DFT results

Task: estimate the HSE06 result for Sn2CaO3 (#62).
Answer: calculated electronic band gap of a single layer 2.90 eV

Task: estimate the r²SCAN+rVV10 with HSE06 band edges result for a substitutional dysprosium impurity at the actinium site in AcCl3 (#176).
Answer: number of unpaired electrons outside 4f shells in charge state +1 1, number of unpaired electrons outside 4f shells in charge state 0 0.00 and number of unpaired electrons outside 4f shells in charge state -1 1